First-principles data

TaNb$_{5}$Bi$_{6}$ (Cm, #8) / PW91 / calculated band gap: 0.00 eV
ordered LaCl$_{1.5}$Br$_{1.5}$ (Pm, #6) / DFT-PBEsol / V/N: 27.9 Å^3/atom
Ge2ZrTiO8 (P2), -0.75% biaxial strain in the (001) plane / mBJ / calculated minimum direct band gap: 3.867 eV
TiWO$_{5}$ (Pmn2$_{1}$, #31), +0.5% (001) biaxial strain / HSEsol / calculated minimum direct band gap: 3.249 eV
SrZn2As2 (P-3m1) / SevenNet-0 (machine-learned potential) / V/N: 23.2 Å^3/atom
In$_{3}$PAs$_{2}$ (Imm2, #44) / DFT-r2SCAN / ΔE$_{f}$: -0.38 eV/atom
BaGeZr$_{2}$O$_{6}$ (Pmm2, #25) / HSE06@PBE / calculated band gap: 4.67 eV
ordered Ge$_{0.25}$Si$_{0.75}$O$_{2}$ (C2, #5), +0.8% (001) biaxial strain / DFT-PBEsol / a: 7.172 Å / lattice parameter b: 7.167 Å / c: 7.018 Å / density: 2.623 g/cm3 / mean nearest-neighbor separation: 1.633 Å / distance from germanium to the closest atom in its first coordination shell: 1.740 Å